Q: What does DFT (LDA) give for Cd3HgS2Te2 in P3m1?
A: The minimum optical phonon frequency ω_min at the Γ point (imaginary modes negative) is 18.74 cm⁻¹.